DFT results

DFT-PBEsol run on Ba4SbICl4 (Cm), +1.5% uniaxial strain along [010] finished: volume = 37.3 Å³/atom